Computed values

At the r2SCAN level, BaCuBiS$_3$ (space group P2$_1$/m) (+0.75% axial strain in the [010] direction) shows an a-axis length of 8.680 Å, a cell length b of 4.086 Å, a cell length c of 8.868 Å, a density of 5.516 g/cc, a ⟨d$_{NN}$⟩ of 2.647 Å and a shortest S–neighbor distance in the first coordination shell of 2.360 Å.
At the HSE03 level, FeMnNi$_3$ (space group Imm2) shows a net magnetization of 1.80 μ_B/atom.
According to HSE06+D3, C$_6$H$_6$Se$_4$ (space group P2$_1$) (pressure: 2 GPa) has a computed smallest direct gap of 1.558 eV.
At the PBEsol+DMFT level, Fe$_5$RhPt$_2$ (space group P3m1) shows a max. long-lived d moment (PM state) of 2.452 μ_B and a maximum short-time (τ = 0) d-shell moment of 2.742 μ_B.
According to HSE06+D3, AuGaP2Se6 (space group P-31c) has a density of 5.604 g/cc, a ⟨d$_{NN}$⟩ of 2.299 Å, an a-axis length of 6.353 Å, a cell length c of 13.60 Å and a ⟨d⟩ from the Au site to its 6 NNs of 2.850 Å.
At the MACE-MPA-0 (machine-learned potential) level, HfRu2NiGe2 (space group P-4m2) (remark: without LO-TO splitting) shows a top zone-centre optical mode of 211 cm-1.
According to r2SCAN, ScTaC2 (space group Pmmn) has an a-axis length of 3.203 Å, a cell length b of 4.527 Å, a cell length c of 6.477 Å, a density of 8.837 g/cc, a ⟨d$_{NN}$⟩ of 2.221 Å and a shortest Sc–neighbor distance in the first coordination shell of 2.267 Å.
At the r2SCAN level, ScAgCu2F8 (space group I-4) (+2.4% biaxial strain in the (001) plane) shows a net magnetization of 0.17 μ_B/atom.
According to HSEsol, Yb4Sb2O (space group I4/mmm) (remark: 4f levels left out) has a computed smallest direct gap of 1.298 eV.
At the PBEsol level, ScIn$_3$S$_6$ (space group R32) (ordered, space group R32, 50% unlike pairs) (remark: doubtful) shows a harmonic average of the effective mass of holes over crystal directions of 0.854 m_e.
At the SCAN level, CsZn2I5 (space group C2, no. 5) shows a computed E$_{gap}$ of 3.58 eV.
According to PET-MAD-S 1.6 (machine-learned potential), K$_3$BSb$_2$ (space group C2/c) has a min. optical phonon freq. at Γ (imag. as negative) of 42.42 cm-1.
According to vdW-DF2, inverse perovskite Sr$_3$SnO has a bulk modulus K of 43 GPa.
At the PBEsol level, a freestanding sheet of H$_2$CoO$_2$ (parallel spin configuration) shows a WF of 1.77 eV.
At the r2SCAN level, In5P3Sb2 (space group Imm2) (+3% biaxial strain in the (001) plane) shows a longest In–X distance (X = first-shell neighbor) of 2.867 Å and a strain perpendicular to the (001) plane of -3.365 %.
At the PBEsol level, Zr$_2$PtPd (space group P2$_1$/m) shows a volume per atom of 18.6 Å³ per atom.